Q: What does PET-OMat-S (machine-learned potential) give for full-Heusler AlFe₂Ta?
A: The volume is 13 Å³/atom.

Task: estimate the PBEsol result for ZnSeF (space group C2) (+1.6% biaxial strain in the (001) plane).
Answer: energy relative to the unstrained cell 1.757 meV/atom and mean in-plane stress, positive in tension 0.824 GPa

Task: estimate the PBEsol result for Ag₂CuAu₃ (space group C2/m, monoclinic) (-1.5% uniaxial strain along [010]).
Answer: volume 16 Å³/atom

Q: What does PBEsol give for PdIrNb₂ (space group P4/mmm, tetragonal)?
A: The formation energy is -0.5 eV/atom.

Task: estimate the rev-vdW-DF2 result for Hg4ZnSe2Te3 (space group R3m) (remark: doubtful: the pseudopotential, basis or grid may have caused an error; without LO-TO splitting).
Answer: highest zone-center phonon 187 cm-1

Q: What does PET-OMAD-S (machine-learned potential) give for AlGa₃P₂As₂ (space group Fmm2, orthorhombic)?
A: The volume is 21 Å³/atom.

Task: estimate the HISS result for YNi2Zn4 (space group I4/mmm).
Answer: density of states within about 0.2 eV of the Fermi level 0.354 states/eV per atom

Task: estimate the LDA result for MgCd2S3 (space group P3m1) (-3% biaxial strain in the (0001) plane).
Answer: volume 23 Å³/atom

Q: What does PET-MAD-S 1.6 (machine-learned potential) give for Al₂In₂N₃As (space group Pm, monoclinic) (-2% biaxial strain in the (001) plane) (remark: without LO-TO splitting)?
A: The highest zone-center phonon is 675 cm-1.

Q: What does rVV10 give for ordered SiSe₀.₅S₁.₅ (space group P3̄m1, trigonal)?
A: The elastic constant C33 is 36.83 GPa, the elastic constant C44 is 9.26 GPa, the highest zone-centre vibration of the computed cell is 515.8 cm⁻¹, the energy of mixing from SiS2 and SiSe2 in the P-3m1 structure is 12.39 meV/atom and the Poisson's ratio (Hill average) is 0.239.

Q: What does rMGGAC give for CaTaNbO6 (space group Cm)?
A: The electron effective mass is 1.51 m_e.

Q: What does r2SCAN give for ZnMg₆O₇ (space group R3̄m, rhombohedral)?
A: The hole mass (harmonic mean over directions) is 1.647 m_e.